DFT results

RuCp2 adsorbed on Ru(0001) precovered with 1.3 (Cp) per nm², A = 1.59 nm² / rev-vdW-DF2 / longest Ru-C bond length within the adsorbate 2.19 Å / longest C-C bond length within the adsorbate 1.44 Å